Computed values

Compound & Symmetry & Functional & V/N [A^3/atom] \\
\hline
calcium zinc silicide CaZnSi & Cmcm & PET-MAD-S 1.6 (machine-learned potential) & 21 \\